r2SCAN run on in-plane Cu diffusion at the Al(111)/TiN(111) coincidence interface (Ti-terminated TiN), 13:12 coincidence cell, rotation angle 16.1°, TiN strained by -1.7% and -1.7% (remark: this method missed its lab check; an idealized interface) finished: ΔE_seg (reference: most stable solute site in bulk Al, negative = segregation favored) = -0.17 eV
r2SCAN run on Cu at the Σ3 (111)[1-10] symmetric tilt grain boundary (coherent twin) in fcc Al, 1.21 solute atoms per nm² (remark: this method missed its lab check; the solute's site lies off the boundary plane) finished: segregation energy at the most favorable segregation site, referenced to the lowest-energy bulk Al site (negative means segregation is favorable) = 0.01 eV